* baddeleyite-type hafnia, W_{Hf}–Sn_{Hf} pair, charge -2, spin 1, about C1 symmetry, nucleus: Hf with 7 O at 2.06 to 2.26 Å, 3.39 Å from the atom with the most spin: PBEsol on HSE06 geometries (remark: hardly checked against measurements for such a metal; the isotropic part lacks core polarization) isotropic ¹⁷⁷Hf hyperfine coupling a 8.82 MHz, axial ¹⁷⁷Hf hyperfine coupling b (A∥ = a + 2b) -0.24 MHz
* non-crystalline Ga2O3, Ga atom (bonded to 5 O at 1.84 to 2.03 Å), no defects, quench #6: r2SCAN with semicore states (remark: such values missed their lab check; a learned potential made the glass; the sign means little, as η is near 1) quadrupole coupling C_Q of ⁷¹Ga -27.2 MHz
* unpassivated germanium (100) in the p(2×2) tilted-dimer structure, surface Ge atom (bonded to H and 3 Ge; 0.4 Å below the adsorbate-free surface's top heavy atom) beside the adsorbed product of the step NH3 → NH2* + H* (NH3 dissociates at a bond to H), areal coverage of 0.78 per square nanometer: r2SCAN ΔSCF on r2SCAN+rVV10 geometries (remark: a 3p hole stands in for the 3d one; the product may have lower forms) core-level Ge 3d5/2 binding energy (from the vacuum level of the adsorbate-free surface, calibrated to one measured line) 33.94 eV, core-level Ge 3d5/2 binding-energy shift (relative to the substrate's own line) 0.14 eV, initial-state part of the Ge 3d5/2 shift (relative to the substrate's own line) -0.03 eV, final-state (screening) part of the Ge 3d5/2 shift (relative to the substrate's own line) 0.17 eV
* initially bare Rh(111), after adsorbing 4.0 O per nm², reaction O(g) → O(surface), 0.75 nm² cell: RPBE//r2SCAN+rVV10 (remark: r2SCAN+rVV10 missed its lab check; r2SCAN+rVV10's magnetism here may be an artefact) mean reaction energy (from zero up to this coverage) -4.60 eV
* an O vacancy with added NH near the interface of SiO2 on Si0.5Ge0.5(001) strained to Si, 0.3 Å into the Si0.5Ge0.5 from interface 1: HISS (remark: one site in one model; not checked against measurements) passivation reaction energy (negative if exothermic) exchanging atoms with N2 molecules and H2 molecules (Fermi level at mid-gap of Si0.5Ge0.5) -2.99 eV, passivation reaction energy (negative if exothermic) from NH3, releasing H2 (Fermi level at mid-gap of Si0.5Ge0.5) -1.76 eV
* HfSiO4 [I41/amd], Se on O's site, with the pure elements as reservoirs: rev-vdW-DF2 with HSE06 band edges (remark: not checked against measurements) formation energy with Fermi level in mid gap 7.54 eV, most stable charge with Fermi level in mid gap 0.00 e
* vanadium nitride [P-6m2], vacancy-mediated migration of Sn, replacing nitrogen, with a nitrogen-site vacancy as its partner: r2SCAN (remark: a structure wasn't relaxed in its final electronic state) Bader charge of Sn (at the transition state) -0.30 e, magnetic moment of Sn (at the transition state) 0.04 μB, relaxation volume (at the transition state) 23.3 Å³, shortest Sn-V distance (at the transition state) 2.30 Å, shortest Sn-N distance (at the transition state) 2.69 Å
* freestanding ZrO2 membrane with (112) faces and 8 cation layers, derived from the tetragonal P42/nmc polymorph, hkl relative to a 3.6 Å × 3.6 Å × 5.2 Å cell, unpassivated: r2SCAN+rVV10 (remark: the same calculation in HSE06 missed its lab check; it may have no barrier to the lower form; only metastable; the k-mesh can miss a band edge) ionisation energy (from the bulk band edge, mean of both faces) 7.09 eV
* Cu [Fm-3m], cleavage through a sheet of Ta on Cu sites in the (100) plane, 3.92 Ta per nm² or 1 per 4 primitive cells of the plane, neutral cell, cut between atomic planes 1.79 Å apart: r2SCAN+rVV10 on r2SCAN geometries (remark: the same calculation in r2SCAN missed its lab check) change in the relaxed work of separation per Ta atom (its segregation energy from the crystal to the new surface, negative if it embrittles) 0.47 eV, relative change in the relaxed work of separation (from the pure crystal's) 7.2 %
* hydroxyl-terminated hexagonal La2O3(0001) with a surface OH density of 10.0 nm⁻², reaction O-H* + WF6 → O-WF5* + HF (first ligand exchange), periodic surface cell, 1.20 nm²: transition-state theory on ωB97M-V//r2SCAN+rVV10 (remark: r2SCAN+rVV10 missed its lab check on barriers; a higher saddle may lie on the way; a more strongly bound state lies off this path; other bonds change too) log10 of the rate constant of crossing the barrier in s⁻¹ (from the adsorbed state, 100 °C) -2.3, log10 of the rate constant of crossing the barrier in s⁻¹ (from the adsorbed state, 200 °C) 0.5, log10 of the rate constant of crossing the barrier in s⁻¹ (from the adsorbed state, 300 °C) 2.3, log10 of the rate constant of crossing the barrier in s⁻¹ (from the adsorbed state, 400 °C) 3.6
* non-crystalline InGaZnO4, In atom (neighbours O at 2.10, 2.20, 2.23, 2.24 and 2.41 Å; H at 1.80 Å; nearest metal Zn at 3.09 Å; 1.8 Å from the defect) at an O vacancy with one H 3.4 Å away (charge -1; as H on metal; the missing O was bonded to 3 In and 1 Ga; the metals nearest to the vacant site are Ga at 1.5 Å, Zn at 1.9 Å, Ga at 2.2 Å, Zn at 3.2 Å and Ga at 3.3 Å): r2SCAN ΔSCF (remark: not checked against measurements; a learned potential made the glass; metals trap two of the electrons, and in HSE06 such forms are almost never as stable as charge +1; without the cell's charged background, about 0.2 eV higher per unit of positive charge) core-level In 3d binding-energy shift (relative to its element's mean in the defect-free film) -0.29 eV
* HfO2 (polar orthorhombic Pca2₁) doped with In on 6.25% of the cation sublattice and charge-balanced by vacancies on 1.56% of O sites, (001) thin film, in-plane biaxial strain +2%, one Hf30In2O63 quasirandom supercell, homogeneous ferroelectric switching along the Pbcm path in which O²⁻ penetrates the cation planes: r2SCAN+rVV10 volume per cation site (at the transition state) 33.28 Å³, calculated band gap (at the transition state) 3.68 eV
* AbbA BaC-stacked ZrSSe/GaSe heterobilayer with ZrSSe on top, ordered S-Zr-Se from the bottom, site order bottom to top, uppercase = anion, coherently strained layers: r2SCAN+rVV10 (remark: not checked against measurements) interlayer spacing between the facing atomic planes 3.216 Å, electrostatic potential step (vacuum above minus below) -121.6 mV, interlayer shear mode of rigid layers 12.3 cm-1, interlayer breathing mode of rigid layers 28.8 cm-1, electron transfer from the lower layer to the upper 1.41 ×10¹² cm⁻²
* BN [F-43m], vanadium (V, which isn't a vacancy) on B's site, charge -1, spin 3/2, about C3v symmetry, nucleus: N with 4 B at 1.56 to 1.59 Å, 3.01 Å from the atom with the most spin, mean of 3 alike: HSE06 principal ¹⁴N hyperfine value (smallest in size) 2.29 MHz, principal ¹⁴N hyperfine value (middle in size) 2.35 MHz, principal ¹⁴N hyperfine value (largest in size) 2.90 MHz, core-polarization part of the isotropic ¹⁴N hyperfine coupling 0.06 MHz
* transition state for the gas-phase ligand-exchange reaction MoF6 + Ga(CH3)3 → Mo(CH3)F5 + Ga(CH3)2F, on the singlet surface: ωB97X-V Mo-F distance (breaking bond) 1.92 Å, Mo-F Mayer bond order (breaking bond) 0.66, Ga-C distance (breaking bond) 2.07 Å, Ga-C Mayer bond order (breaking bond) 0.71, Mo-C distance (forming bond) 2.88 Å, Mo-C Mayer bond order (forming bond) 0.42
* reaction Hf(N(CH3)2)4(NH3)* = Hf(N(CH3)2)4* + NH3* on the HfN(100) surface terminated by Hf/N: harmonic transition-state theory on optB88-vdW//rev-vdW-DF2 (remark: the same calculation in rev-vdW-DF2 missed its lab check on barriers) log10 of the forward rate constant in s⁻¹ (200 °C) 10.6, log10 of the forward rate constant in s⁻¹ (300 °C) 11.2, log10 of the forward rate constant in s⁻¹ (400 °C) 11.7, log10 of the backward rate constant in s⁻¹ (300 °C, per site at unit coverages) 2.2
* volume diffusion of argon in ruthenium: RPBE (remark: the same calculation in r2SCAN missed its lab check) migration barrier of the pair of substitutional Ar and a vacancy on Ru sites 2.87 eV
* low-cristobalite SiO2(101) (single-silanol coverage: 4.9 nm⁻²), band of the O-H stretch of weakly hydrogen-bonded OH bonded to Si (one mode per cell) at the reacting site before the step Si-O-H* + HfCl4 → Si-O-HfCl3* + HCl (earlier: SiCl4 binds at O-H and loses Cl as HCl, then H2O replaces the grafted group's Cl with OH, releasing HCl (three times)), supercell cross-section 1.6 nm²: r2SCAN+rVV10 (remark: such values missed their lab check in r2SCAN+rVV10) harmonic wavenumber 3757 cm-1, harmonic wavenumber with D in place of H 2737 cm-1
* non-crystalline In–Ga–Zn oxide with [In]:[Ga]:[Zn] = 3:1:1, Ga atom (bonded to 4 O; 1.80 Å from the defect) at an O vacancy (charge +2; the missing O was bonded to 2 In and 1 Ga; nearest metals Ga at 1.8 Å, In at 2.0 Å, In at 2.5 Å, In at 3.4 Å and Zn at 3.5 Å): LAK on r2SCAN geometries (remark: such values missed their lab check; a learned potential made the glass; includes a lasting rearrangement of the glass) quadrupole coupling C_Q of ⁷¹Ga 17.5 MHz
* layered hexagonal (held flat) GaN with Mg on 16.7% of the cation sites and Zr on 16.7% of the cation sites, clamped to the wurtzite phase's (0001) plane at +2% biaxial strain, one quasi-random Ga32Mg8Zr8N48 cell: r2SCAN+rVV10 mean Bader charge of Ga 1.68 e, mean Bader charge of Mg 1.70 e, mean Bader charge of Zr 2.31 e, mean Bader charge of N -1.79 e
* Y-substituted wurtzite AlN (8.33% cation-site substitution), (0001) film, +3% biaxial strain, Al44Y4N48 SQS cell, homogeneous polarization switching via the h-BN-like structure: LDA (remark: not checked against measurements) switching barrier 172.4 meV per formula unit, energy of the reversed state relative to the start, with the dopants left in place 0.4 meV per formula unit
* PtSSe stacked AbC AcB on a PtSe2 layer, its S side down and Se side up (S-Pt-Se), site order bottom to top, uppercase = anion, coherently strained layers: rev-vdW-DF2 (remark: not checked against measurements) electrostatic potential step (vacuum above minus below) 536.6 mV, interlayer shear mode of rigid layers 17.9 cm-1, interlayer breathing mode of rigid layers 28.6 cm-1
* MeOH adsorbed on GaN(0001), with three F for every four top Ga atoms, molecular adsorbate, areal density 0.95 nm⁻²: rev-vdW-DF2//r2SCAN+rVV10 (remark: not checked against measurements; the slab has an unscreened polarization field; a bond of the surface opens) adsorption energy (negative if bound) -1.73 eV
* CH2CH2N(CH2)CH2* → CH2CH2NCH2* + CH2* on Al-terminated Ni2Al3(10-11): rev-vdW-DF2 (remark: not checked against measurements) reaction energy (each species adsorbed separately) -0.52 eV
* glassy MgSiO3, reaction Si-O + H2 → Si-H + H-O of one molecule with one Si-O bond, one typical bond, r(Si–O) = 1.73 Å, CN(attacked Si) = 4 O, CN(leaving O) = 2 Si + 1 Mg, θ at O = 94°, 158° relative to the bond: transition-state theory on r2SCAN+rVV10 (remark: not checked against measurements; a learned potential made the glass; other bonds change too; may be several orders of magnitude too high; the search is unsure in glasses with a metal; rough, as the saddle's unstable mode wasn't resolved; a higher saddle may lie on the way; no tunnelling or back reaction) log10 of the rate constant in s⁻¹ (once the molecule is beside the bond, 25 °C) -12.4, log10 of the rate per bond in s⁻¹ (in equilibrium with the gas at 1 bar, 25 °C) -39.1
* aqueous cleavage of the Ge-Ge bond of Ge(OH)-Ge at a corner of a ten-atom cage cut from germanium and capped with H, as on a (111) face (a cluster model of germanium) by water, pure water, 3 explicit water molecules added, direct adduct-free alternative to the lowest pathway identified: ωB97M-V/C-PCM//B3LYP-D4 (remark: this method missed its lab check; rough, as a constrained structure stands in for a saddle; ωB97M-V's barriers for Ge and SiGe are far above those from measured etch rates) Gibbs energy barrier at 25 °C (largest rise from the reactants or any minimum reached first) 146.8 kJ/mol
* the reaction Ti(N(CH3)2)2Cl2* → Ti(CH3NCH2)(N(CH3)2)Cl2* + H* on Al-terminated γ-TiAl(110) precovered with 3.7 CH3CH(CH2)CH3 per nm², 1.37 nm² cell: optB88-vdW//rev-vdW-DF2 (remark: the same calculation in rev-vdW-DF2 missed its lab check on clean surfaces' barriers; the barrier may be too high, as the path starts above the reactants' lowest state; the surface itself rearranges; the layer rearranges into a higher form than its reference, and a lower one may exist; may include a further rebuilding of the surface) energy of the transition state relative to the gas-phase reactant 1.17 eV
* rutile GeO2 [P42/mnm], Ru on Ge's site, charge 0, spin 1, about D2h symmetry, nucleus: O with 2 Ge at 1.86 to 1.90 Å and 1 Ru at 1.95 Å, 1.95 Å from the atom with the most spin, mean of 4 alike: HSE06 principal ¹⁷O hyperfine value (smallest in size) 3.37 MHz, principal ¹⁷O hyperfine value (middle in size) 4.47 MHz, principal ¹⁷O hyperfine value (largest in size) -17.7 MHz, core-polarization part of the isotropic ¹⁷O hyperfine coupling 5.08 MHz
* initially bare Si(100), with buckled dimers (p(2×2)), after adding 13.5 F per nm², one impact of a neutral 5 eV F atom, incident along the normal, aimed at a point 0.1 Å from the highest Si atom, on a line that passes 1.30 Å from F 0.8 Å above the top and 1.50 Å from F 0.6 Å above the top, slab at 0 K: r2SCAN molecular dynamics (remark: the total energy wasn't well conserved; one trajectory, not a mean) kinetic energy of the atoms that stay (at the run's end, after 260 fs) 4.29 eV, gain in potential energy (at the run's end, after 260 fs) 0.32 eV, energy carried off by the damping that stands for the surrounding solid (at the run's end, after 260 fs) 0.55 eV
* gallium arsenide, Be_{Ga} center, charge state -1: r2SCAN (remark: such values missed their lab check, which had only other elements; one k-point can split like atoms by about 0.3 eV) initial-state Ga 2p binding-energy shift from the perfect crystal (mean over 8 atoms 3.9 Å from the defect's centre) -0.25 eV, initial-state Ga 2p binding-energy shift from the perfect crystal (mean over 3 atoms 4.0 Å from the defect's centre) -0.25 eV
* Al2O3 on In3GaZn2O8 (both amorphous), O atom (bonded to 3 Al at 1.83 to 1.93 Å; 4.7 Å from the defect's centre; 4.0 Å into the amorphous Al2O3 from the interface) at an O vacancy (charge +2; 0.4 Å into the amorphous Al2O3 from the interface) in a stack: r2SCAN ΔSCF on HSE06 geometries (remark: atoms' shifts narrowly missed their lab check; one small model of the interface; includes a wider rearrangement of the stack; not converged with the cell's size) core-level O 1s binding-energy shift (relative to the mean line inside the amorphous Al2O3 without the defect) 0.92 eV
* β-Si3N4(0001) with 6.0 NH2 and 6.0 NH per nm², surface N atom (bonded to 3 H and Si; donating an H bond to N, donating 2 H bonds to O; level with the adsorbate-free surface's top heavy atom) beside reacted trifluoroacetylacetone (enol) (split into C5H4F3O2 (with no bond to the surface) and H (on N)), coverage 0.67 per nm²: r2SCAN+rVV10 (remark: other products may be lower) shortest bond length N-H 1.02 Å, longest bond length N-H 1.05 Å, bond length N-Si 1.82 Å, shortest hydrogen-bond length from H to its acceptor (donated to O) 1.65 Å, hydrogen-bond length from H to its acceptor (donated to N) 2.08 Å